First-principles data

neodymium rhodium germanide (Nd₃Rh₄Ge₁₃) [Pm-3n, cubic] | DFT-r2SCAN | average QTAIM atomic volume of Nd 18.6 Å^3 | average QTAIM atomic volume of Rh 18.1 Å^3 | average QTAIM atomic volume of Ge 18.8 Å^3
La2Pd3Cu [Pmm2] | DFT-r2SCAN | σ_abs/V for a small spherical nanoparticle in water at λ = 400–700 nm 14 μm²/μm³ | σ_abs/V for a small spherical nanoparticle in water at λ = 700–1350 nm 7.2 μm²/μm³
LaCe₂RhPd₂Pb₃ [Amm2, orthorhombic] | DFT-r2SCAN | La 5d PDOS at EF (states/eV/La atom) 0.39 | La 4f PDOS at EF (states/eV/La atom) 0.056 | Ce 5d PDOS at EF (states/eV/Ce atom) 0.40 | Ce 4f PDOS at EF (states/eV/Ce atom) 0.98 | Rh 4d PDOS at EF (states/eV/Rh atom) 0.20 | Pd 4d PDOS at EF (states/eV/Pd atom) 0.072
NiSn6Bi [C2/m], 119Sn Mössbauer spectrum | DFT-r2SCAN | mean isomer shift δ with respect to CaSnO₃ or SnO₂ 2.44 mm/s
LiY₃Si₂O₈F₂ [C2/c, monoclinic] | DFT-r2SCAN | electric field gradient Vzz at F 3.33 ×10²¹ V/m² | EFG asymmetry (F) 0.52
manganese tin oxide (Mn₁₅SnO₂₄) [R-3, rhombohedral] | r2SCAN+U | Mn–O nearest-neighbor distance 1.91 angstrom | Sn–O nearest-neighbor distance 2.06 angstrom
strontium bismuth oxide (SrBiO₃) [C2/m, monoclinic] | DFT-r2SCAN | effective mass of electrons along the ab-plane normal 0.20 m₀ | b-axis electron effective mass 0.49 m₀ | a-axis electron effective mass 0.58 m₀
yttrium iron carbide (Y₂Fe₁₇C₃) [R-3m, rhombohedral] | DFT-r2SCAN | incompressibility 154 GPa
intermetallic BaAgAu₂ [R-3m, rhombohedral] | DFT-r2SCAN | σ_abs/V for a small spherical nanoparticle in water at λ = 400–700 nm 24 μm²/μm³ | σ_abs/V for a small spherical nanoparticle in water at λ = 700–1350 nm 5.4 μm²/μm³
intermetallic LaYGa₂ [Amm2, orthorhombic] | DFT-r2SCAN | ε1 at 633 nm 5.2 | imaginary dielectric function ε2(633 nm) 19
rubidium indium antimonide (Rb₂InSb₂) [C2/m, monoclinic] | r2SCAN+rVV10 | ε1 at 633 nm 10 | imaginary dielectric function ε2(633 nm) 8.2
Ba₃NbP₃O [Pnma, orthorhombic] | r2SCAN+rVV10 | c-axis hole mass mh,c 0.60 m₀ | hole effective mass along the a axis 0.97 m₀ | hole mass along the b-axis 3.4 m₀
CaTiTa(PO₄)₃ [R3c, rhombohedral] | r2SCAN+U | largest on-site spin moment (sphere-integrated) 0.70 μB | energy of the lowest competing magnetic order relative to the lowest altermagnetic order -0.8 meV per magnetic atom
C6H12N2O6P2Zn2 [P21/c] | r2SCAN+rVV10 | n(N 2p) per atom summed over filled states 3.6 | nitrogen 2p band centre (filled states only, valence band top at zero) -4.47 eV | n(H 1s) per atom summed over filled states 0.7 | hydrogen 1s band centre (filled states only, valence band top at zero) -5.03 eV | n(Zn 3d) per atom summed over filled states 9.9 | zinc 3d band centre (filled states only, valence band top at zero) -4.07 eV
CaNi₂SiP [P4/nmm, tetragonal] | DFT-r2SCAN | σ_abs/V for a small spherical nanoparticle in water at λ = 400–700 nm 28 μm²/μm³ | σ_abs/V for a small spherical nanoparticle in water at λ = 700–1350 nm 7.0 μm²/μm³
AgCm₂Cl₈ [C2/m, monoclinic] | DFT-HSE06 | theoretical band gap 1.23 eV